DFT results

Calculations on Co2NiAl5 (I4mm) (-2.4% uniaxial strain along [100]) with r2SCAN yield a near-Fermi-level density of states (DOS, window half-width ≈ 0.2 eV) of 0.539 states/eV per atom, a ΔE vs. the undeformed cell of 1.865 meV/atom and a uniaxial tensile stress (negative in compression) of -1.941 GPa.